r2SCAN ΔSCF predicts that an Al atom (bonded to 2 O at 1.82 to 1.84 Å and 4 Ti at 2.77 to 2.87 Å; in the electrode's outer plane) in a stack of amorphous HfO2 capacitor with Ti3AlC(001) electrodes (remark: atoms' shifts narrowly missed their lab check; one small model of the interface; the stack's own moments are left out; the frozen core made Al's shifts 12% off in test molecules) has an Al 2p BE shift vs. the electrode-interior average of 0.71 eV. ωB97M-V//ωB97X-D3(BJ) predicts that the reaction CHBrI(g) + e⁻ → CHI⁻(g) + Br(g) (remark: not checked against measurements) has a minimum energy thermochemically required for the reaction at 0 K of 1.30 eV. B2GP-PLYP-D3(BJ)//ωB97X-D3(BJ) predicts that the reaction MoBr(CO)(g) → MoBr(g) + CO(g) (remark: not checked against measurements) has a bond strength (BDE, 0 K) of 1.44 eV. B2GP-PLYP-D3(BJ)//ωB97X-D3(BJ) predicts that BBr2(CO)⁺ formation from gas-phase BBr3(CO) (e⁻ + BBr3(CO) → BBr2(CO)⁺ + Br + 2e⁻) (remark: not checked against measurements) has a minimum energy thermochemically required for the reaction at 0 K of 10.49 eV. ωB97M-V/C-PCM//B3LYP-D4 gives the aqueous cleavage of the Si-O bond of SiF-O at a corner of the cage Si4O6, whose other corners bear H (a cluster model of SiO2) by F⁻ (explicit solvation by 3 further H2O, 1 mol dm⁻³ etchant, associative mechanism as an alternative to the lowest route found) (remark: this method missed its lab check) a ΔG‡(25 °C, largest rise from reactants or any earlier minimum) of 46.3 kJ mol⁻¹. harmonic transition-state theory on RPBE//rev-vdW-DF2 predicts that the reaction CN* → C* + N* on Si/Ti-terminated C54-TiSi2(131) (axes a < b < c) has a decadic logarithm of the forward rate coefficient in s⁻¹ at 200 °C of -1.6, a decadic logarithm of the forward rate coefficient in s⁻¹ at 300 °C of 1.0 and a decadic logarithm of the forward rate coefficient in s⁻¹ at 400 °C of 2.9. transition-state theory on HSE06-D3(BJ)//r2SCAN+rVV10 gives the reaction O-[C6H11]* + Ru(EtCp)2 → O-Ru(EtCp)* + [C6H11]EtCp (Ru(EtCp)2 = bis(ethylcyclopentadienyl)ruthenium) at a full inhibitor layer of 3-hexyne (bound by hexyne + H* → C6H11*; 2.7 per nm²) on amorphous TiO2 with 4.1 OH per nm² (1.46 nm² cell, gas at 10 Pa) (remark: not checked against measurements; one patch of a glass that a learned potential made; the separated products may be too high; with estimated vibrations) an Arrhenius activation energy for product desorption into the gas phase at 250 °C of 0.92 eV and a log10 k in s⁻¹ for the product desorption step at 250 °C of 8.0. rev-vdW-DF2 gives the surface reaction Ru(acac)2(ads) + H(ads) → Ru(acac)(ads) + Hacac(ads) on Ru(0001) (Hacac: acetylacetone (enol), acac: acetylacetonate) (remark: the saddle is only one stage's, and another may be higher; DFT didn't follow the whole path) a transition-state Ru–O bond length for the bond being broken of 2.13 angstrom, a TS O···H distance (bond formation) of 1.00 angstrom, a magnitude of the TS imaginary frequency with the slab atoms held fixed of 31 cm^-1, a transition-state net Bader charge of the adsorbate of -0.62 e and an E_ZPE(TS) − E_ZPE(IS) of 0.10 eV. RPBE//rev-vdW-DF2 predicts that CH3N(ads) → CH2N(ads) + H(ads) on the Co(0001) surface has a forward barrier Ea,fwd, referenced to the adsorbed reactant of 0.87 eV. PBEsol on rescaled r2SCAN geometries gives C diffusing interstitially in Rh in Fm-3m (remark: the same calculation in r2SCAN missed its lab check on diffusivities) a migration barrier for 3D diffusion without ZPE correction of 1.85 eV and a 3D diffusion barrier with r2SCAN zero-point correction of 1.84 eV. ωB97M-V/C-PCM//B3LYP-D4 gives the aqueous cleavage of the Sn-O bond of Sn(CH3)(OH)2-OSn(OH)2CH3 (a cluster model of a tin-oxo resist) by two HF (3 additional explicit water molecules, 1 M preassociated etchant, incoming ligand binds to the metal first) (remark: this method missed its lab check; includes the metal's uptake of water; the metal may hold too few waters; forms with a further bridge, which can be much lower, were left out) a Gibbs energy of the fourth intermediate relative to the separated reactants (with the bond whole and a new group other than water on the metal, 25 °C) of -70.8 kJ/mol, a free-energy difference at 25 °C (fifth transition state, with Sn–O cleavage, minus separated reactants) of -43.8 kJ mol⁻¹ and a relative Gibbs energy of the post-reaction complex (25 °C, separated reactants as zero) of -45.4 kJ mol⁻¹. r2SCAN gives an O atom (bonded to 1 In, 1 Ga and 1 Zn; 3.29 Å from the defect) at an O vacancy holding two H (charge +2; as one H on metal and a hydroxyl; the missing O was bonded to 1 In, 1 Ga and 1 Zn; nearest metals In at 2.0 Å, Ga at 2.0 Å, Zn at 2.5 Å, Zn at 2.9 Å and Ga at 2.9 Å) in amorphous InGaZnO4 cooled from the melt at 3 K/ps (remark: such values missed their lab check; a learned potential made the glass; the sign means little, as η is near 1) a ¹⁷O quadrupole coupling constant (C_Q) of 3.42 MHz and a quadrupole asymmetry parameter η of 1. rev-vdW-DF2 gives ring-C6 adsorbed on Si-terminated NiSi2(111) (ring-C6: a ring of bare carbon atoms) (remark: the surface itself rearranges) a shortest C–Si bond length between adsorbate and surface of 1.87 angstrom, a shortest C–Ni bond length between adsorbate and surface of 2.20 angstrom and a largest C-C bond length inside the adsorbate of 1.49 angstrom. scalar-relativistic LDA predicts that the Sr–Hf pair (neutral atoms, isolated) (lowest electronic state found, relative to the separated-atom limit) (remark: not checked against measurements; lacks spin-orbit coupling, which matters here) has an energy relative to the separated atoms at R = 1.1 Å of 140.6 eV, an energy relative to the separated atoms at R = 1.2 Å of 92.25 eV, an energy relative to the separated atoms at R = 1.3 Å of 60.83 eV, an energy relative to the separated atoms at R = 1.4 Å of 40.25 eV, an energy relative to the separated atoms at R = 1.5 Å of 26.67 eV and an energy relative to the separated atoms at R = 1.6 Å of 17.64 eV. PBEsol on r2SCAN+rVV10 geometries gives Nb_Li at the 180° (11-20) DW in R3c-LiNbO3 (wall of Y type, charge +4, defect at (0.25, 0.25, 0.25) in the non-polar parent phase's rhombohedral cell, coverage of one defect per 82 Å² of wall) (remark: not checked against measurements; a deeper place may be missing; uncorrected for its images' field, which can attract the wall) a defect–domain-wall binding energy (positive = attractive) of 0.065 eV. optB88-vdW//rev-vdW-DF2 gives Al(CH3)Br(ads) → Al(CH3)(ads) + Br(ads) on the Mo(111) surface (remark: the same calculation in rev-vdW-DF2 missed its lab check) a forward barrier Ea,fwd, referenced to the adsorbed reactant of 0.11 eV.